Calculated properties

With r2SCAN+rVV10, we obtain for Cs₃Sc₂HfTe₆ [No. 12] a mean atomic volume of 35 Å³/atom.